HSE06 predicts that HgLi$_2$SiSe$_3$Te (Cm) has a m$_e$* of 0.18 m_e. r2SCAN gives MgZn3Zr4Rh4 (I4mm) (-0.8% uniaxial strain along [001]) an a-axis lattice constant of 4.628 Å, a length of lattice vector c of 18.64 Å, a D$_{calc}$ of 8.296 g cm⁻³, a mean nearest-neighbour distance of 2.717 Å, a shortest Zr–neighbor distance in the first coordination shell of 2.741 Å and a longest Zr–X distance (X = first-shell neighbor) of 3.582 Å. PBEsol gives Hg$_4$Se$_3$Te (R3m) (+2.4% biaxial strain in the (11-20) plane) a lowest zone-centre optic mode frequency (negative when imaginary) of 19.05 cm-1. SOGGA predicts that MgCdO2 (R3m) (remark: doubtful) has a mean clamped-ion dielectric constant of 5.066 and a direction-averaged n(0) of 2.251.